compound	symmetry	theory	remark	bulk modulus [GPa]
lithium indium sulfide (LiInS₂)	P-4m2, No. 115	PBEsol	-	42
intermetallic HfPdCuIn	F-43m, No. 216	SevenNet-l3i5 (machine-learned potential)	-	131
intermetallic HfMnAu₄	C2/m, No. 12	PBEsol	-	159
Ta3W2Co	P4/mmm	SevenNet-l3i5 (machine-learned potential)	-	247
hafnium copper phosphide (HfCuP)	P-6m2, No. 187	HSE06	-	170
Bi₃InTl₃Ba₄As	Cm, No. 8	PBEsol	-	30
CaLaRu4P4	Cmmm	PET-OMat-S (machine-learned potential)	-	85
Sr4SeS5	Cm	PET-OMAD-S (machine-learned potential)	-	43
magnesium silver gallium telluride (Mg₂AgGaTe₄)	I-42m, No. 121	AM05	-	39
intermetallic LaCaNi₄In₂	P-6m2, No. 187	HSE06	-	62
intermetallic Ti₅Ag₃	P-4m2, No. 115	PBEsol	-	128
intermetallic MnNi₂	Fd-3m, No. 227	PET-OMat-S (machine-learned potential)	not the ground state	139
Ba₄SbBiO	I4mm, No. 107	PBEsol	-	34
Cs4Zn2SnSi	Amm2	HISS	-	13
Sn₄PbMgSe₃S₃	P2/m, No. 10	PBEsol	-	53
InBNP	P3m1, No. 156	PET-OMAD-S (machine-learned potential)	-	131
In2Si2Te3S3	Cm	SevenNet-l3i5+D3(BJ) (machine-learned potential)	-	28
lithium strontium antimonide (LiSrSb)	P4/nmm, No. 129	PET-MAD-S 1.6 (machine-learned potential)	-	35
In4Al3P6Bi	Cm	PBEsol	-	68
insizwaite (platinum dibismuthide)	-	PBEsol	-	96
AgCu₃Ge₂S₄Te₂	P1, No. 1	MACE-MPA-0 (machine-learned potential)	-	50
zinc aluminum titanium oxide (ZnAl₂TiO₆)	R3, No. 146	PBEsol	-	214
Ca₂AsP₇	P1, No. 1	r2SCAN	-	51
Sn₂Si₃C₄Ge	P3m1, No. 156	PBEsol	-	136